DFT results

MgCdSe2 (space group Cm)
functional: r2SCAN and r2SCAN+rVV10
remark: signs depend on the cell's orientation
ions' part of the Pockels coefficient (r13): 0.20 pm/V
ions' part of the Pockels coefficient (r51): 0.13 pm/V
ions' part of the Pockels coefficient (r33): -0.33 pm/V
ions' part of the Pockels coefficient (r62): -0.13 pm/V
ions' part of the Pockels coefficient (r21): -0.11 pm/V
ions' part of the Pockels coefficient (r11): 0.14 pm/V

MoO6Rh2 (space group P42/mnm, no. 136), holes
functional: HSE06 with spin–orbit coupling
highest power factor over relaxation time (300 K): 24 ×10¹⁰ W/(m K² s)
highest power factor over relaxation time (600 K): 40 ×10¹⁰ W/(m K² s)
highest power factor over relaxation time (900 K): 44 ×10¹⁰ W/(m K² s)

CuLuS3Sr (space group Cmcm, no. 63)
functional: r2SCAN with spin–orbit coupling
undoped conductivity over relaxation time (900 K): 0.00044 ×10¹⁸ per Ω m s

Ca2Ge (space group Pnma), electrons
functional: HSE06 with spin–orbit coupling
Seebeck coefficient at 900 K (doping 1e+18 per cm³): -403 μV/K
Seebeck coefficient at 900 K (doping 1e+19 per cm³): -404 μV/K
Seebeck coefficient at 900 K (doping 1e+20 per cm³): -235 μV/K
Seebeck coefficient at 900 K (doping 1e+21 per cm³): -110 μV/K